DFT results

ordered GaP0.5As0.5 (space group R3), Hg incorporated on the Ga sublattice (site 3 of 4), Hg doping level: 12.5% | AM05 | calculated gap between filled and empty levels 0.000 eV
CdHg2Te3 (space group I-4m2), Ga incorporated on the Hg sublattice, 1 of 10 replaced | mBEEF | calculated gap between filled and empty levels 0.000 eV